Calculated properties

Formula & Symmetry & Case & Method & Remark & Result \\
\hline
cesium gold phosphide (CsAu2P) & Cmcm, No. 63 & (010) face, t_film = 21.6 Å & hybrid DFT (HSE06) & - & surface energy σ 0.15 J m-2 \\
Pd3Cu3Sn2 intermetallic & Pmm2, No. 25 & - & DFT (r2SCAN) & - & mean density of states in a window of roughly ±0.4 eV centred on EF 0.344 states/eV per atom \\
scandium zirconium indium nitride (ScZr2InN) & P4/mmm, No. 123 & neutral point defect V_In, periodic cell with 30 atoms & hybrid DFT (HSE06) & - & mean density of states in a window of roughly ±0.4 eV centred on EF 0.472 states/eV per atom \\
InAlSb2 & Cm & (010) surface, 11.2 Å film & DFT (PBEsol) & - & surface energy σ 0.41 J m-2 \\
ordered Ga0.625Al0.375Sb & Cm, No. 8 & point defect Se_Sb (site 2 of 8), 1 of 24 replaced & DFT (LDA) & doubtful: it includes the strain energy of another functional's geometry & substitution energy E_sub -0.08 eV \\
barium copper selenide (BaCu2Se2) & Pnma, No. 62 & (001) face, t_film = 10.6 Å & HISS & - & VBM depth below vacuum 3.67 eV \\
Cu3VS2Te2 & Cmm2 & - & DFT (r2SCAN) & - & cell length a 7.798 Å; b-axis lattice constant 8.200 Å; cell parameter along the c axis 5.619 Å; calculated density 5.184 g/cm^3; average nearest-neighbor distance 2.323 Å; average distance from Te to its 4 nearest neighbors 2.565 Å \\
magnesium copper phosphide (MgCuP) & F-43m, No. 216 & (110) face, t_film = 10.2 Å & TASK & - & calculated band-gap energy 1.33 eV \\
Mg2Cd3Te5 & C2 & (100) surface, 20.4 Å film & DFT (PBEsol) & - & surface energy σ 0.55 J m-2 \\
MgLaCuZn intermetallic & F-43m, No. 216 & (110) face, t_film = 4.9 Å & hybrid DFT (HSE06) & - & calculated band-gap energy 0.00 eV \\
As2Nb5P4Ta & P1, No. 1 & neutral point defect V_Ta, relative to the pure elements, supercell of 48 atoms & DFT (r2SCAN) & - & energy of formation 4.54 eV \\
Au2O3Si & Cc, No. 9 & - & hybrid DFT (HSE06) & - & strong-absorption onset (α = 10 μm⁻¹) 3.872 eV; reflectance at 589 nm 15.07 %; n at 589 nm 2.269; extinction coefficient κ (λ = 589 nm) 0.000; n at 193 nm 1.993; extinction coefficient κ (λ = 193 nm) 1.012 \\
FeB-type titanium monoboride & - & point defect O_B, 1 of 16 replaced & DFT (r2SCAN) & - & mean density of states in a window of roughly ±0.4 eV centred on EF 0.481 states/eV per atom \\
potassium nickel chloride (K2NiCl4) & I4/mmm, No. 139 & (001) face, t_film = 15.0 Å & r2SCAN+rVV10 & - & VBM depth below vacuum 5.45 eV \\
Ca2Au3InAl4 & P-4m2 & Cd substituting for In, 1 in 4 & WC & doubtful: it includes the strain energy of another functional's geometry & substitution energy E_sub 0.06 eV \\
Mo3Cr & P4/mmm & (110) surface, 4.3 Å film & vdW-DF3-opt2 & doubtful: it includes the strain energy of another functional's geometry & surface energy σ 3.00 J m-2 \\
sodium molybdenum fluoride (Na2MoF6) & P-31m, No. 162 & - & MVS & - & maximum spin magnetic moment on a single atom 1.747 μB \\
Sr2Ag2In intermetallic & C2/c, No. 15 & - & r2SCAN+rVV10 & doubtful: it includes the strain energy of another functional's geometry & formation energy from the elements -0.39 eV atom⁻¹ \\
BaSrPtSi & R3m & (11-20) surface, 10.7 Å film & N12 & - & mean density of states in a window of roughly ±0.2 eV centred on EF 0.841 states/eV per atom \\
Fe8Sn intermetallic & I4/mmm, No. 139 & - & DFT (r2SCAN) & doubtful: it relaxed to a cell whose proportions differ from the given one's by over 8% & net magnetic moment μ 2.41 μB per atom \\
α-lithia & - & (110) face, t_film = 8.1 Å & evGW0@r2SCAN & doubtful & calculated minimum direct band gap 6.557 eV \\
cesium cadmium phosphide (CsCd4P3) & P4/mmm, No. 123 & neutral point defect V_P (4-fold site), periodic cell with 32 atoms & DFT (r2SCAN) & - & maximum spin magnetic moment on a single atom 0.076 μB \\
potassium gold antimonide (K2AuSb) & Cmcm, No. 63 & point defect Ge_Sb, 1 of 8 replaced & evGW@r2SCAN & - & calculated gap between the highest occupied and lowest unoccupied levels 0.925 eV \\
Ca2MgPt2 intermetallic & Immm, No. 71 & (100) face, t_film = 6.4 Å & r2SCAN+rVV10+SOC & doubtful: it includes the strain energy of another functional's geometry & surface energy σ 1.25 J m-2 \\
cesium yttrium indium bromide (CsYIn2Br6) & R3, No. 146 & neutral point defect Y_In (site 2 of 2), periodic cell with 30 atoms & DFT (r2SCAN) & - & net spin magnetization integrated over the cell 2 μB; maximum spin magnetic moment on a single atom 0.504 μB \\
Al4AsGa3P6 & Cm, No. 8 & neutral point defect V_Al (site 1 of 4), periodic cell with 28 atoms & DFT (r2SCAN) & doubtful: the moment doesn't fit the electron count, so bands are partly filled on this k-mesh & net spin magnetization integrated over the cell 1.667 μB; maximum spin magnetic moment on a single atom 0.393 μB \\
MgScPd4Ga2 intermetallic & R-3m, No. 166 & (10-10) face, t_film = 5.1 Å & optPBE-vdW & - & WF 4.13 eV \\
HfRhPtIn intermetallic & I-4m2, No. 119 & (100) face, t_film = 4.2 Å & HSEsol+SOC & - & WF 4.24 eV \\
RuCo2Cu2Al5 intermetallic & Amm2, No. 38 & - & hybrid DFT (HSE06) & doubtful & volume per atom 12.7 Å³ per atom \\
Cd3PbSSe2Te & Fmm2, No. 42 & - & WC & doubtful: it includes the strain energy of another functional's geometry & formation energy from the elements -0.43 eV atom⁻¹ \\
Sr3CaAg8Al8 intermetallic & I4mm, No. 107 & - & BEEF-vdW & doubtful: it includes the strain energy of another functional's geometry & formation energy from the elements -0.19 eV atom⁻¹ \\
indium gallium antimonide (InGa5Sb6) & P3m1, No. 156 & neutral point defect V_Ga (site 3 of 5), periodic cell with 48 atoms & DFT (r2SCAN) & - & average outward displacement of the defect's nearest neighbors -0.220 Å; maximum host-atom displacement Δr_max 0.347 Å \\